α-quartz SiO2 [P3_221], defect pair of Zr at the Si position and an O self-interstitial, charge -2, C1 symmetry
functional: HSE06 at r2SCAN's lattice
remark: further local modes may be missing
O–Si bond length at the defect: 1.695 Å